Calculated properties

[DFT-LDA] Co2GaAl (Fm-3m) (remark: without LO-TO splitting): maximum zone-center phonon frequency (no LO-TO splitting) = 348 cm⁻¹
[r²SCAN] In6As5N (P31m), +1% biaxial strain in the (10-10) plane (remark: without LO-TO splitting): maximum zone-center phonon frequency (no LO-TO splitting) = 472 cm⁻¹
[GGA-PBEsol] CuAu-ordered GaAlN2, +3.38% shear strain between [100] and [001] (remark: without LO-TO splitting): maximum zone-center phonon frequency (no LO-TO splitting) = 693 cm⁻¹
[GGA-PBEsol] In4NP3 (Pmm2) (remark: without LO-TO splitting): maximum zone-center phonon frequency (no LO-TO splitting) = 482 cm⁻¹